crystal, space group, case, method, result
gamma′-AlCo₃, -, -, r²SCAN, volume 12 Å³ per atom
hexagonal FeMg₆Ge₂, P6̄2m, "-4.5% equibiaxial strain in (112̄0), other strain components zero", r²SCAN, "density of states within about 0.2 eV of the Fermi level 0.334 states/eV per atom; spin polarisation near the Fermi level -16.01 %; largest spin moment on one atom 2.481 μB; mean in-plane stress, positive in tension -7.976 GPa"
MnCoPd2Ni2, P2/m, -, GGA-PBEsol, density of states within about 0.2 eV of the Fermi level 1.111 states/eV per atom; spin polarisation near the Fermi level -26.72 %; shear modulus (Hill average) 71.86 GPa; Young's modulus (Hill average) 190.9 GPa; largest spin moment on one atom 3.226 μB; Poisson's ratio (Hill average) 0.328
BeZn5S4Te2, P3m1, -, GGA-PBEsol, volume 21 Å³ per atom